DFT results

Within r2SCAN+rVV10, an MFM capacitor at V = 0 (film: Pca21 ZrO2 (111), both electrodes: Ru (0001)) (6 cation planes thick, hcp Ru strained to fit the film, abrupt single-domain model, polarization counted from cubic fluorite, with 1/2 F added for each outermost cation at its top interface, polarized toward the top interface) (remark: not checked against measurements; the film became distorted at an interface) is found to have a zero-field surface-normal polarization of the local structure at mid-thickness (cubic fluorite taken as P = 0) of 40.0 μC/cm2, an out-of-plane strain ε33 at the film's midplane (reference: bulk at the same in-plane lattice) of -0.6 % and a bulk ⟨Δz⟩ (mean out-of-plane polar cation–anion offset) of 0.17 Å.
Within r2SCAN+rVV10, a shorted capacitor of wurtzite Al0.67Sc0.33N (0001) between W(110) electrodes (8 cation planes thick, ordered alloy with zigzag chains of the rarer cation, bcc W strained to fit the film, abrupt single-domain model, with 1/3 N removed for each outermost cation at its top interface, polarized toward the top interface) (remark: not checked against measurements) is found to have a zero-field surface-normal polarization of the local structure at mid-thickness (layered hexagonal P6₃/mmc phase taken as P = 0) of 107.8 μC/cm2, an electric displacement D at the film center of 108.3 μC/cm2, an out-of-plane strain ε33 at the film's midplane (reference: bulk at the same in-plane lattice) of 0.2 % and a bulk ⟨Δz⟩ (mean out-of-plane polar cation–anion offset) of 0.50 Å.
a short-circuited metal-insulator-metal stack of Ni(001), tetragonal P42/nmc ZrO2(100) and Ni(001) (single-domain abrupt model, 8 cation planes, clamped to the polar phase's lattice, pseudocubic indices, fourfold axis in-plane along the polar phase's long axis, fcc Ni strained to the film) was studied in r2SCAN+rVV10 (remark: not checked against measurements), where its zero-field surface-normal polarization of the local structure at mid-thickness (cubic fluorite taken as P = 0) equals 0.0 μC/cm2, its electric displacement D at the film center equals 0.1 μC/cm2 and its out-of-plane strain ε33 at the film's midplane (reference: bulk at the same in-plane lattice) equals 0.1 %.
Within r2SCAN+rVV10, a shorted capacitor of wurtzite Ga0.67Sc0.33N (0001) between Ir-ended IrAl(001) electrodes (8 cation planes thick, ordered alloy with zigzag chains of the rarer cation, CsCl-type IrAl strained to fit the film, abrupt single-domain model) (remark: not checked against measurements) is found to have a zero-field surface-normal polarization of the local structure at mid-thickness (layered hexagonal P6₃/mmc phase taken as P = 0) of 114.0 μC/cm2, an electric displacement D at the film center of 113.4 μC/cm2, an out-of-plane strain ε33 at the film's midplane (reference: bulk at the same in-plane lattice) of -0.2 % and a bulk ⟨Δz⟩ (mean out-of-plane polar cation–anion offset) of 0.58 Å.
a short-circuited TiN(111)/AlN(0001)/TiN(111) capacitor with a wurtzite film and Ti-terminated electrodes (8 cation planes thick, rock-salt TiN strained to fit the film, abrupt single-domain model, with 1/3 N removed for each outermost cation at its top interface, polarized away from the top interface) was studied in r2SCAN+rVV10 (remark: not checked against measurements), where its zero-field surface-normal polarization of the local structure at mid-thickness (layered hexagonal P6₃/mmc phase taken as P = 0) equals 138.3 μC/cm2, its electric displacement D at the film center equals 141.3 μC/cm2, its out-of-plane strain ε33 at the film's midplane (reference: bulk at the same in-plane lattice) equals 0.2 % and its bulk ⟨Δz⟩ (mean out-of-plane polar cation–anion offset) equals 0.59 Å.